First-principles data

When intermetallic LiMg [P6̄m2, No. 187] (3 + 3 superlattice) is calculated with LDA (VWN), the density of states N(E) averaged over approximately EF ± 0.4 eV is 0.426 states/eV per atom.

When MnP-type PdSi is calculated with r²SCAN+rVV10, the density of states N(E) averaged over approximately EF ± 0.4 eV is 0.255 states/eV per atom.

When ordered RbLiSe₀.₅S₀.₅ [P2₁/m, No. 11] (4 + 4 superlattice) is calculated with GGA-PBEsol, the direction-averaged hole mass mh (harmonic mean) is 1.080 m_0.

When lanthanum yttrium oxide (LaYO₃) [P3m1, No. 156] (1 + 1 superlattice) is calculated with r²SCAN, the cell volume per atom is 15.0 Å³/atom.

We ran PBE+D3(BJ) on WSeS [P6̄m2, No. 187] (4 + 4 superlattice) and found that its cell volume per atom is 18.6 Å³/atom.

When a nanosheet of zinc indium sulfide (ZnIn₂S₄) (two layers, parallel, S over a deeper S) is calculated with PBE+D3(BJ), the bilayer binding energy is 0.514 J m-2.

When ordered Sn₀.₅Ge₀.₅Se₀.₅Te₀.₅ [Pm, No. 6] is calculated with rVV10, the cell volume per atom is 29.7 Å³/atom.

When SnIn₃PdCuAu₂ [Pmm2, No. 25] (1 + 1 superlattice) is calculated with PET-OMAD-S (machine-learned potential), the compression modulus is 88 GPa.

We ran DFT-LDA on intermetallic FePdPt₂ [P4/mmm, No. 123] and found that its net spin moment is 1.04 μ_B/atom.

When a nanosheet of niobium sulfide (NbS₂) (two layers, parallel, S over a hollow) is calculated with DFT-LDA, the E_vac − EF is 6.37 eV.

We ran PET-OMat-S (machine-learned potential) on ordered Ba₀.₅Sr₀.₅TiO₃ [P4/mmm, No. 123] (2 + 2 superlattice) and found that its cell volume per atom is 12.7 Å³/atom.

We ran PET-OMAD-S (machine-learned potential) on PbSiGe₂ [P3m1, No. 156] and found that its E_form is 0.25 eV/atom.

When a nanosheet of tungsten sulfide (WS₂) (two layers, turned 180°, S over a hollow) is calculated with HSE, the VBM depth below vacuum is 5.81 eV.

We ran GFN1-xTB (tight binding) on ordered Al₀.₅Ga₀.₅P₀.₅As₀.₂₅Sb₀.₂₅ [P4̄, No. 81] (2 + 2 superlattice) and found that its compression modulus is 64 GPa.

When Ni2SnBi [P-3m1] (2 + 2 superlattice) is calculated with GGA-PBEsol, the compression modulus is 117 GPa.

We ran PW91 on intermetallic RhPt [P4/nmm, No. 129] (2 + 2 superlattice) and found that its cell volume per atom is 14.9 Å³/atom.

We ran PET-OMat-S+D3(BJ) (machine-learned potential) on Ga4AsPSb2 [P-4m2] (2 + 2 superlattice) and found that its cell volume per atom is 25.1 Å³/atom.

When a sheet of MoSe2 (two layers, parallel, Se over Mo) is calculated with HSE06@PBE (remark: doubtful), the VBM depth below vacuum is 5.21 eV.

We ran HSE06@PBE on a nanosheet of SnSb₂Te₄ (two layers, turned 180°, Te over Sb) (remark: doubtful) and found that its VBM depth below vacuum is 4.74 eV.

When zirconium hafnium palladium silicide (ZrHf₂PdSi₄) [Pm, No. 6] is calculated with PET-OMat-S (machine-learned potential), the cell volume per atom is 17.0 Å³/atom.

We ran GGA-PBEsol on tantalum niobium nitride (Ta₂NbN₃) [P6̄, No. 174] and found that its unit cell dimension a is 5.182 Å, its length of lattice vector c is 2.896 Å, its crystal density is 12.25 g/cm^3, its nearest-neighbor distance averaged over all atoms is 2.071 Å and its mean nearest-neighbour (NN) distance of niobium for a coordination number of 6 is 2.167 Å.

We ran GGA-PBEsol on K2La2BiSb [Imm2] (1 + 1 superlattice) and found that its E_form is -0.45 eV/atom.

When ordered Zr₀.₅Ti₀.₅Si₀.₅Ge₀.₅ [Pm, No. 6] is calculated with r²SCAN, the E_form is -0.81 eV/atom.

When NiV2 [Fm-3m] is calculated with RPBE, the computed Eg is 0.00 eV.

We ran PBE+D3(BJ) on ordered TaSe₁.₇₅S₀.₂₅ [Cm, No. 8] and found that its mean nearest-neighbour (NN) distance of tantalum for a coordination number of 6 is 2.580 Å.

We ran GGA-PBE on intermetallic PdIr [P6̄m2, No. 187] (1 + 1 superlattice) and found that its E_form is 0.18 eV/atom.

When NaLiClI [R3m] is calculated with GGA-PBE, the E_form is -1.54 eV/atom.

We ran GGA-PBEsol on Ga₆P₅As [Cm, No. 8] and found that its cell volume per atom is 20.5 Å³/atom.

We ran GGA-PBE on Sc2NbVSi4 [Pm] (1 + 1 superlattice) and found that its E_form is -0.66 eV/atom.

When BaSrTaSnO6 [P4mm] (1 + 1 superlattice) is calculated with r²SCAN, the cell volume per atom is 14.0 Å³/atom.

When a nanosheet of ordered InTe₀.₅Se₀.₅ (two layers, turned 180°, Se over In) is calculated with r²SCAN (remark: doubtful), the VBM depth below vacuum is 5.32 eV.

We ran HSE on a nanosheet of indium selenide (InSe) and found that its VBM depth below vacuum is 6.51 eV.